According to r2SCAN, BaPdBi in No. 62 has a ΔH_f of -0.81 eV/atom.
At the r2SCAN level, YNi4Si2 in No. 140 shows a theoretical band gap of 0.00 eV.